{"formula": "Mg2SnS4", "sg": "I-42m", "case": "+3.6% biaxial strain in the (100) plane, other dimensions held", "experiment": "unstrained Mg2SnS4 (orthorhombic, Pnma): band gap = 2.05 eV (approximate)", "xc": "GLLB-SC", "theoretical smallest valence-to-conduction band gap at the same k-point [eV]": 4.605}
{"formula": "Nb2Sn3S3Se7", "sg": "P3m1", "xc": "DFT-HSE06", "theoretical energy gap [eV]": 0.00}
{"formula": "Ir7Hg", "sg": "Fm-3m", "case": "-1.5% biaxial strain in the (111) plane, other dimensions held", "xc": "MS2", "density of states N(E) averaged over approximately EF ± 0.2 eV [states/eV per atom]": 0.957, "total energy per atom referenced to zero strain [meV/atom]": 18.20, "⟨σ∥⟩ (tension positive) [GPa]": -13.81}
{"formula": "Nb9S8", "sg": "P1", "case": "on the lattice of V9S8", "xc": "DFT-PBEsol", "density of states N(E) averaged over approximately EF ± 0.4 eV [states/eV per atom]": 0.401}
{"formula": "Zr4Ti4CdAg3", "sg": "I4mm", "case": "on the lattice of Zr4Ti4CuAg3", "xc": "SOGGA", "theoretical energy gap [eV]": 0.00}
{"formula": "ZnAuSb", "sg": "P6_3mc", "case": "+3% biaxial strain in the (0001) plane, other dimensions held", "xc": "DFT-PBEsol", "mean nearest-neighbour (NN) spacing [angstrom]": 2.644, "shortest Zn nearest-neighbour distance [angstrom]": 2.590, "maximum distance from Zn to its first-shell neighbors [angstrom]": 2.590}
{"formula": "GeH3BCl5PSn", "sg": "P2_1/m", "case": "at 1 GPa", "xc": "r2SCAN+rVV10", "V/N [Å³ per atom]": 23.2}
{"formula": "PtPd2Al", "sg": "Fmmm", "case": "-2% uniaxial strain along [100]", "xc": "DFT-r2SCAN", "lattice parameter a [angstrom]": 7.413, "lattice parameter b [angstrom]": 7.795, "unit cell dimension c [angstrom]": 8.108, "ρ_calc [g/cm^3]": 12.33, "mean nearest-neighbour (NN) spacing [angstrom]": 2.560, "shortest Pd nearest-neighbour distance [angstrom]": 2.513}
{"formula": "La2PtBi2", "sg": "P6_3/mmc", "xc": "SevenNet-l3i5 (machine-learned potential)", "V/N [Å³ per atom]": 31.3}
{"formula": "V6Zn2N", "sg": "P4/mmm", "xc": "rSCAN", "density of states N(E) averaged over approximately EF ± 0.2 eV [states/eV per atom]": 0.812}
{"formula": "ordered PtS0.2Se1.6Te0.2", "sg": "P3m1", "xc": "r2SCAN+D3(BJ)", "lattice parameter a [angstrom]": 3.745, "unit cell dimension c [angstrom]": 26.00, "ρ_calc [g/cm^3]": 9.292, "mean nearest-neighbour (NN) spacing [angstrom]": 2.517, "shortest Pt nearest-neighbour distance [angstrom]": 2.448, "maximum distance from Pt to its first-shell neighbors [angstrom]": 2.620}
{"formula": "CaCd2S3", "sg": "C2/m", "xc": "DFT-HSE06", "theoretical smallest valence-to-conduction band gap at the same k-point [eV]": 2.727, "hole effective mass (harmonic mean over directions) [m₀]": 0.491, "Voigt–Reuss–Hill shear modulus [GPa]": 33.69, "Young's modulus (Voigt–Reuss–Hill average) [GPa]": 87.48, "VRH Poisson's ratio": 0.298, "polycrystalline longitudinal elastic wave velocity vl [km/s]": 4.988}
{"formula": "ordered PbS0.4Se0.2Te0.4", "sg": "I4mm", "xc": "LAK", "theoretical energy gap [eV]": 1.10}
{"formula": "ordered Hf0.25Zr0.75O2", "sg": "P1", "case": "+1.5% biaxial strain in the (001) plane", "xc": "DFT-PBEsol", "V/N [Å³ per atom]": 11.4}
{"formula": "pseudobrookite-type Sc2TiO5", "case": "+0.8% biaxial strain in the (001) plane", "xc": "DFT-PBEsol", "hole effective mass (harmonic mean over directions) [m₀]": 1.395, "total energy per atom referenced to zero strain [meV/atom]": 1.534, "⟨σ∥⟩ (tension positive) [GPa]": 2.755}
{"formula": "Cs2TaBr6", "sg": "Fm-3m", "xc": "SevenNet-l3i5 (machine-learned potential)", "E_f [eV per atom]": -1.46}